Q: What does rev-vdW-DF2 give for the band of the torsion of OH bonded to Si (2 modes per cell) at the reacting site before the step O-HfCl3* + glycol → O-HfCl2(OCH2CH2OH)* + HCl (earlier: HfCl4 binds at O-H and loses Cl as HCl) on SiO2(101) (α-cristobalite, 4.9 single silanols/nm²) (computational cell 1.6 nm² in area) (remark: not checked against measurements; less sure, as it couples to atoms that were held)?
A: The infrared intensity (per cell, field normal to the surface) is 17 km/mol.

Q: What does r2SCAN+rVV10 give for an F atom (in C4F5; bonded to C; F-C 1.37 Å) of reacted hexafluorobutadiene (split into C4F5 (on Mg and O) and F (on Mg)) on bare, unpassivated (100) MgO (surface coverage 0.71 nm⁻²) (remark: other products may be lower)?
A: The height above the adsorbate-free surface's top heavy atom is 3.3 Å.

Q: What does HSE06 on r2SCAN geometries give for an O atom (bonded to 2 Ga and 2 Zn; 3.10 Å from the defect) at interstitial H (charge -1; as H on metal; nearest metals Zn at 1.6 Å, Zn at 2.0 Å, Zn at 2.4 Å, Ga at 2.5 Å and Ga at 2.9 Å) in amorphous gallium-zinc oxide (1:2 Ga:Zn) (remark: such values missed their lab check; a learned potential made the glass; usually not the lowest form at this charge; includes a lasting rearrangement of the glass)?
A: The quadrupole coupling C_Q of ¹⁷O is -3.21 MHz.

Q: What does r2SCAN+rVV10 + harmonic transition-state theory on rescaled rev-vdW-DF2 geometries and vibrations give for Cl out-diffusion at the Cu(100) surface (1.7 Cl/nm², subsurface (2.15–4.3 Å) → surface, most stable sites) (remark: not checked against measurements; metastable, as a structure with a displaced host atom lies over 1 eV lower; a lower route may have been missed; the saddle leads to a state with a displaced host atom)?
A: The log10 of the rate constant in s⁻¹ (200 °C) is 11.7, the log10 of the rate constant in s⁻¹ (300 °C) is 11.9 and the log10 of the rate constant in s⁻¹ (400 °C) is 12.0.

Q: What does DFT-r2SCAN give for a pair made of a C-for-N substitution and a Sc-for-Al substitution (CN–ScAl) in wurtzite AlN (charge +3, C1 symmetry, local vibrational mode: the only one, mainly a stretch of N-C)?
A: The isotope shift of the harmonic wavenumber (¹³C in place of ¹²C at the defect's C) is -25.3 cm-1 and the isotope shift of the harmonic wavenumber (¹⁵N in place of ¹⁴N at an N 1.38 Å from the defect's C) is -15.9 cm-1.

Task: estimate the rev-vdW-DF2 result for Si2H6* → SiH3SiH2* + H* on Ru(0001) already carrying 5.9 × 10¹⁴ Cl adatoms/cm² (slab area 1.02 × 10⁻¹⁴ cm² per cell) (remark: not checked against measurements; an adsorbate has partly split; it may split as it lands).
Answer: reaction energy (each species adsorbed separately) -0.56 eV

Task: estimate the LAK on r2SCAN geometries result for a Ga atom (bonded to 5 O; 3.37 Å from the defect) at interstitial H (charge -1; as H on metal; nearest metals In at 1.8 Å, In at 2.2 Å, Zn at 2.8 Å, In at 3.2 Å and Ga at 3.4 Å) in amorphous phase of In-Ga-Zn-O with 3:2:1 cation stoichiometry (remark: such values missed their lab check; a learned potential made the glass; usually not the lowest form at this charge).
Answer: quadrupole coupling C_Q of ⁷¹Ga 23.1 MHz

Task: estimate the LAK on r2SCAN geometries result for an O atom (bonded to 2 Ga and 1 Zn; 3.95 Å from the defect) at interstitial H (charge -1; as H on metal; nearest metals Ga at 1.5 Å, Zn at 2.2 Å, Ga at 2.7 Å, Ga at 3.2 Å and Zn at 3.7 Å) in amorphous Ga-Zn oxide (Ga:Zn = 2:1) (remark: such values missed their lab check; a learned potential made the glass; usually not the lowest form at this charge).
Answer: quadrupole coupling C_Q of ¹⁷O -4.63 MHz

Task: estimate the HSE06 (partly with r2SCAN force constants) + T-matrix and Boltzmann transport result for Mg on Sn's site in rutile SnO2 (P42/mnm) (charge -1, 1 unpaired electron, no free-carrier scattering, averaged over directions) (remark: the same calculation in r2SCAN missed its lab check on dopants that give free carriers; the defect's scattering is probably a little low; leaves out scattering by the defect's spin or reorientation; the change in the bonds probably reaches beyond the atoms calculated).
Answer: lattice thermal conductivity at 300 K (1e17 defects/cm³) 47.7 W/(m K), lattice thermal conductivity at 300 K (1e18 defects/cm³) 47.5 W/(m K), lattice thermal conductivity at 300 K (1e19 defects/cm³) 45.3 W/(m K), lattice thermal conductivity at 300 K (1e20 defects/cm³) 33.3 W/(m K) and lattice thermal conductivity at 300 K (1e21 defects/cm³) 13.9 W/(m K)

Task: estimate the binary-encounter-Bethe (BEB) theory on G0W0 levels//ωB97X-D3(BJ) result for gaseous Sc(NCO)3 (name: tris(isocyanato)scandium) (remark: not checked against measurements).
Answer: total electron-impact ionization cross section at 100 eV 17.0 Å², total electron-impact ionization cross section at 200 eV 14.5 Å², total electron-impact ionization cross section at 500 eV 8.97 Å² and total electron-impact ionization cross section at 1000 eV 5.56 Å²

Task: estimate the DFT-r2SCAN result for Se-doped AlAs (F-43m, 6.25% of As sites substituted, 1.4×10²¹ cm⁻³) (non-SOC calculation, ordered array of neutral impurities, host at its undoped r2SCAN lattice constants) (remark: the same calculation in HSE06 missed its lab check).
Answer: Fermi level above the valence band edge 2.332 eV, optical effective mass of the electrons 0.437 m_e and unscreened plasma energy 2.07 eV

Task: estimate the rev-vdW-DF2//r2SCAN+rVV10 result for the reaction 1/2 N2(g) → N(surface) on Ir(100) surface carrying 13.6 adsorbed nitrogen atoms per nm², with no termination before adsorption (periodic surface cell, 1.18 nm² in area) (remark: r2SCAN+rVV10 missed its lab check; a rebuilt layer, which a real surface needn't reach).
Answer: mean reaction energy (from zero up to this coverage) 0.37 eV and mean reaction energy (from 10.2 per nm² up to this coverage) 1.12 eV